DFT results

Crystal; Symmetry; experiment; Functional; Remark; Result
Pd3Al; Pm-3m; -; MACE-MPA-0 (machine-learned potential); -; "shear modulus (VRH average) 55.72 GPa; VRH Young's modulus 148.5 GPa; elastic stiffness coefficient c11 189.3 GPa; elastic stiffness coefficient c12 127.5 GPa; elastic stiffness coefficient c44 82.60 GPa; ν_VRH 0.333"
AgAlMo3Nb3; R3; -; PET-MAD-S 1.6 (machine-learned potential); -; "shear modulus (VRH average) 94.62 GPa; VRH Young's modulus 237.8 GPa; elastic stiffness coefficient c11 286.0 GPa; elastic stiffness coefficient c12 99.14 GPa; elastic stiffness coefficient c13 103.6 GPa; elastic stiffness coefficient c33 279.4 GPa"
cubic barium metastannate; Pm-3m; shear modulus = 99.9 GPa (ceramic, 298 K, 95% dense), Young's modulus = 244 GPa (cubic, ceramic), Poisson's ratio = 0.22 (ceramic, 298 K, 95% dense, derived from measured E and G), longitudinal speed of sound = 6150 m/s (cubic, single crystal, 298 K, flux-grown), transverse speed of sound = 3814 m/s (cubic, ceramic, ultrasonic pulse-echo), Debye temperature = 522 K (cubic, ceramic, from elastic constants); r2SCAN meta-GGA; doubtful: two programs disagree under PBEsol; "shear modulus (VRH average) 103.9 GPa; VRH Young's modulus 256.2 GPa; ν_VRH 0.233; longitudinal sound velocity vl (polycrystalline) 6.465 km/s; transverse acoustic velocity vT in polycrystalline form 3.816 km/s; Debye characteristic temperature from elastic data 520.4 K"
Al2NiPd11Ta2; I4/mmm; -; EAM (force field); -; "shear modulus (VRH average) 24.59 GPa; VRH Young's modulus 70.03 GPa; maximum phonon frequency at Γ (simulation cell) 283.0 cm-1; formation energy referenced to the P4/mmm phases of TaPd6Al and TaNi6Al 2.353 meV per atom; ν_VRH 0.424; longitudinal sound velocity vl (polycrystalline) 4.077 km/s"
MnSe4SiTl2; I-42m; -; DFT (PBEsol); not the ground state; "shear modulus (VRH average) 13.41 GPa; VRH Young's modulus 35.31 GPa; elastic stiffness coefficient c11 47.38 GPa; elastic stiffness coefficient c12 21.11 GPa; elastic stiffness coefficient c13 20.10 GPa; elastic stiffness coefficient c33 76.94 GPa"
Al2As3Cd3GaSe3; Cm; -; PET-OMat-S (machine-learned potential); -; "shear modulus (VRH average) 25.56 GPa; VRH Young's modulus 65.92 GPa; maximum phonon frequency at Γ (simulation cell) 326.9 cm-1; formation energy referenced to the R3m phases of CdAlAsSe and CdGaAsSe 0.632 meV per atom; ν_VRH 0.289; longitudinal sound velocity vl (polycrystalline) 4.221 km/s"
AsB4P3; P-43m; -; MACE-MPA-0 (machine-learned potential); -; "shear modulus (VRH average) 100.6 GPa; VRH Young's modulus 253.2 GPa; maximum phonon frequency at Γ (simulation cell) 612.5 cm-1; formation energy referenced to the F-43m phases of BP and BAs 7.635 meV per atom; ν_VRH 0.258; Vickers hardness predicted by an empirical model 15.19 GPa"
Co3Fe3Ni; I4mm; -; PET-OMat-S (machine-learned potential); -; "shear modulus (VRH average) 52.53 GPa; VRH Young's modulus 142.6 GPa; elastic stiffness coefficient c11 297.9 GPa; elastic stiffness coefficient c12 55.17 GPa; elastic stiffness coefficient c13 134.4 GPa; elastic stiffness coefficient c33 257.3 GPa"
ZnAl2O4 (zinc aluminate); Cmcm; "ZnAl2O4 (Fd-3m): Young's modulus = 230 GPa (ceramic); ZnAl2O4 (gahnite, Fd-3m): shear modulus = 95.1 GPa (Voigt-Reuss-Hill average, Brillouin scattering)"; rigid-ion Morse (force field); -; "shear modulus (VRH average) 107.0 GPa; VRH Young's modulus 278.6 GPa; maximum phonon frequency at Γ (simulation cell) 866.8 cm-1; ν_VRH 0.301; longitudinal sound velocity vl (polycrystalline) 8.533 km/s; transverse acoustic velocity vT in polycrystalline form 4.551 km/s"
RbNaPb2As2; P3m1; -; DFT (PBEsol); -; "shear modulus (VRH average) 12.92 GPa; VRH Young's modulus 32.76 GPa; elastic stiffness coefficient c11 48.69 GPa; elastic stiffness coefficient c12 15.85 GPa; elastic stiffness coefficient c13 16.45 GPa"
AlBaPd2; Pmmn; -; PET-MAD-S 1.6 (machine-learned potential); -; "shear modulus (VRH average) 18.86 GPa; VRH Young's modulus 49.71 GPa; ν_VRH 0.318; longitudinal sound velocity vl (polycrystalline) 3.278 km/s; transverse acoustic velocity vT in polycrystalline form 1.695 km/s; Debye characteristic temperature from elastic data 196.3 K"
AsCd2Sb3Si2; C2; -; DFT (PBEsol); -; "shear modulus (VRH average) 25.42 GPa; VRH Young's modulus 66.04 GPa; maximum phonon frequency at Γ (simulation cell) 350.6 cm-1; formation energy referenced to the I-42d phases of CdSiAs2 and CdSiSb2 10.38 meV per atom; ν_VRH 0.299; longitudinal sound velocity vl (polycrystalline) 4.088 km/s"
AuC2Hf4P; P-6m2; -; PET-OMAD-S (machine-learned potential); -; "shear modulus (VRH average) 80.72 GPa; VRH Young's modulus 209.1 GPa; elastic stiffness coefficient c11 268.9 GPa; elastic stiffness coefficient c12 106.3 GPa; elastic stiffness coefficient c13 122.0 GPa; elastic stiffness coefficient c33 298.5 GPa"
LaRuSn3; I4mm; -; PET-OMat-S (machine-learned potential); -; "shear modulus (VRH average) 24.07 GPa; VRH Young's modulus 65.01 GPa; elastic stiffness coefficient c11 102.4 GPa; elastic stiffness coefficient c12 50.86 GPa; elastic stiffness coefficient c13 58.95 GPa; elastic stiffness coefficient c33 110.9 GPa"
Au4Cu5Zn; C2/m; -; PET-OMAD-S (machine-learned potential); -; "shear modulus (VRH average) 37.90 GPa; VRH Young's modulus 104.8 GPa; ν_VRH 0.383; longitudinal sound velocity vl (polycrystalline) 3.779 km/s; transverse acoustic velocity vT in polycrystalline form 1.645 km/s; Debye characteristic temperature from elastic data 230.1 K"
Ba4Cd3O4S4Zn; Cm; -; SevenNet-0+D3(BJ) (machine-learned potential); -; "shear modulus (VRH average) 18.93 GPa; VRH Young's modulus 51.04 GPa; maximum phonon frequency at Γ (simulation cell) 520.0 cm-1; formation energy referenced to the P63mc phases of BaCdOS and BaZnOS 0.493 meV per atom; ν_VRH 0.348; longitudinal sound velocity vl (polycrystalline) 4.010 km/s"
BaCdOS; P6_3mc; -; DFT (PBEsol); -; "shear modulus (VRH average) 22.06 GPa; VRH Young's modulus 58.59 GPa; elastic stiffness coefficient c11 95.96 GPa; elastic stiffness coefficient c12 51.39 GPa; elastic stiffness coefficient c13 41.64 GPa"
Br6Hg2NaRb; R-3; -; PET-OMat-S (machine-learned potential); -; "shear modulus (VRH average) 2.52 GPa; VRH Young's modulus 6.99 GPa; elastic stiffness coefficient c11 18.20 GPa; elastic stiffness coefficient c12 12.74 GPa; elastic stiffness coefficient c13 4.62 GPa; elastic stiffness coefficient c33 14.40 GPa"
Al2MgSe2Te2; C2; -; r2SCAN meta-GGA; -; "shear modulus (VRH average) 19.03 GPa; VRH Young's modulus 48.24 GPa; ν_VRH 0.267; longitudinal sound velocity vl (polycrystalline) 3.872 km/s; transverse acoustic velocity vT in polycrystalline form 2.182 km/s; Debye characteristic temperature from elastic data 234.8 K"
Mn9Si2Ge; P-3m1; -; PET-OMat-S (machine-learned potential); -; "shear modulus (VRH average) 68.38 GPa; VRH Young's modulus 174.6 GPa; maximum phonon frequency at Γ (simulation cell) 357.7 cm-1; formation energy referenced to the Pm-3m phases of Mn3Ge and Mn3Si 4.582 meV per atom; ν_VRH 0.277; longitudinal sound velocity vl (polycrystalline) 5.531 km/s"
Cu2Sc2Zn3; C2/m; -; PET-OMat-S (machine-learned potential); -; "shear modulus (VRH average) 37.77 GPa; VRH Young's modulus 99.20 GPa; ν_VRH 0.313; longitudinal sound velocity vl (polycrystalline) 4.784 km/s; transverse acoustic velocity vT in polycrystalline form 2.495 km/s; Debye characteristic temperature from elastic data 328.8 K"
Ru4Rh3Ni; P-6m2; -; MACE-MPA-0 (machine-learned potential); -; "shear modulus (VRH average) 157.0 GPa; VRH Young's modulus 401.0 GPa; elastic stiffness coefficient c11 569.0 GPa; elastic stiffness coefficient c12 196.5 GPa; elastic stiffness coefficient c13 172.1 GPa; elastic stiffness coefficient c33 490.9 GPa"
CoCrV2; P4/mmm; -; PET-OMat-S (machine-learned potential); -; "shear modulus (VRH average) 69.68 GPa; VRH Young's modulus 187.4 GPa; elastic stiffness coefficient c11 308.8 GPa; elastic stiffness coefficient c12 157.3 GPa; elastic stiffness coefficient c13 139.1 GPa; elastic stiffness coefficient c33 325.8 GPa"
AuIrTi; C2/m; -; PET-OMAD-S (machine-learned potential); -; "shear modulus (VRH average) 67.04 GPa; VRH Young's modulus 179.8 GPa; ν_VRH 0.341; longitudinal sound velocity vl (polycrystalline) 4.213 km/s; transverse acoustic velocity vT in polycrystalline form 2.068 km/s; Debye characteristic temperature from elastic data 277.7 K"